Simulation summary

| compound | space group | functional | result |
|---|---|---|---|
| GaAlS$_3$ | Cmc2$_1$ | HSE | calculated band-gap energy 3.5 eV |
| C18H16BrS8 | P-1 | r2SCAN+rVV10 | Im ε$_{inter}$ at ħω = 0.5 eV 0.87; Im ε$_{inter}$ at ħω = 0.75 eV 0.83; Im ε$_{inter}$ at ħω = 1 eV 0.01; Im ε$_{inter}$ at ħω = 1.25 eV 0.00; Im ε$_{inter}$ at ħω = 1.5 eV 0.00; Im ε$_{inter}$ at ħω = 2 eV 1.2 |
| Dy$_3$Rh$_3$Ga$_8$ | Immm | r²SCAN | unscreened free-carrier plasma energy ħω_p 3.16 eV; smallest principal value of unscreened ħω_p 2.31 eV; ħω of the lowest plasmon 14.36 eV; solar absorptance of an opaque sample 44 %; VLT (10 nm film) 24 %; energy width ΔE of the hyperbolic window 0.00 eV |
| BaRhAl$_9$ | P6$_3$/mmc | r²SCAN | principal EFG component V$_{zz}$ at the Ba site -2.06 ×10²¹ V/m²; barium electric field gradient (EFG) asymmetry parameter 0.00; Ba quadrupolar coupling magnitude 11.7 MHz; highest NQR transition frequency for Ba 5.87 MHz; principal EFG component V$_{zz}$ at the Rh site -0.95 ×10²¹ V/m²; rhodium electric field gradient (EFG) asymmetry parameter 0.00 |